First-principles data

Within r2SCAN, from the optical spectrum, Li5Sn2 intermetallic in R-3m, rhombohedral is found to have a ħω_p (Drude) of 4.23 eV.